Computed values

We ran r²SCAN+D3(BJ) on K2LaYO4 (P2/m) (applied [010]–[001] shear of +3.38%) and found that its energy relative to the unstrained structure is 2.131 meV atom⁻¹ and its shearing stress is 1.182 GPa.

When Zn3CdSe4 (P-43m) is calculated with SCAN0 (remark: doubtful: it includes the strain energy of another functional's geometry), the alloy formation enthalpy from the F-43m parent compounds ZnSe and CdSe is 13.01 meV atom⁻¹.

When BaCa2Al (P4/mmm) is calculated with DFT-HSE06, the atomic volume is 38.7 Å³ per atom.

When IrPtNi2Si2 (P4mm) is calculated with DFT-r2SCAN, the mass per unit volume is 12.51 g/cc, the average nearest-neighbor distance is 2.324 Å, the a-axis length is 3.517 Å, the unit cell dimension c is 6.018 Å and the mean distance d_avg of the 13 nearest atoms from the Pt site is 2.759 Å.

We ran DFT-r2SCAN on TaPtGa (F-43m) and found that its m_e* is 0.22 mₑ.

When Cs2KCo3Se6 (C2/m) is calculated with MACE-MPA-0 (machine-learned potential), the atomic volume is 23.1 Å³ per atom.

When CaLaLuZn (I4/mmm) is calculated with DFT-r2SCAN, the bulk modulus B is 32 GPa.

When TiCuGe (P4/nmm) is calculated with r²SCAN+SOC, the atomic volume is 14.5 Å³ per atom.

We ran N12 on ScPd2Zn3 (P4mm) and found that its atomic volume is 15.3 Å³ per atom.

When ScInAl2N4 (P-4m2) is calculated with DFT-PBEsol, the static dielectric constant ε_0 is 10.9.

We ran DFT-r2SCAN on MgCd3SeTe3 (P3m1) and found that its softest optical mode frequency at q = 0 (negative if unstable) is 24.91 cm⁻¹, its directionally averaged lattice thermal conductivity κ_L at 300 K is 4.397 W m-1 K-1, its 300 K lattice thermal conductivity (LTC) transverse to the c axis is 4.695 W m-1 K-1, its phonon thermal conductivity along the c-axis at 300 K is 3.801 W m-1 K-1 and its Tr(κ_L)/3 at 300 K with zero isotopic mass variance is 4.485 W m-1 K-1.

When Sr2RuCdO6 (C2/m) is calculated with DFT-HSE06 (remark: doubtful), the calculated band gap E_g is 0.68 eV.